DFT results

We ran r²SCAN+rVV10 on the band of the O-H stretch of weakly hydrogen-bonded OH bonded to two Al (the higher in wavenumber of 2 such; one mode per cell) at the reacting site before the step O-SiMe3* + TiCl4 → O-TiCl3* + SiMe3Cl (earlier: SiMe3(NMe2) binds at O-H and loses NMe2 as HNMe2) on hydroxylated (0001) surface of α-Al2O3 at a bridging OH coverage of 15.3 nm⁻² (1.4 nm² cell) (remark: such values missed their lab check in r2SCAN+rVV10; rough for a hydrogen-bonded group) and found that its anharmonic wavenumber (Morse estimate) is 3699 cm-1.
We ran r²SCAN+rVV10 on the band of the O-H stretch of hydrogen-bonded OH bonded to Si (one mode per cell) at the reacting site after the step O-HfCl3* + H2O2 → O-HfCl2(OOH)* + HCl (earlier: HfCl4 binds at O-H and loses Cl as HCl) on α-cristobalite SiO2(101) with 4.9 single silanols per nm² (1.6 nm² cell) (remark: such values missed their lab check in r2SCAN+rVV10; the product may have lower forms; rough for a hydrogen-bonded group) and found that its anharmonic wavenumber (Morse estimate) is 3328 cm-1.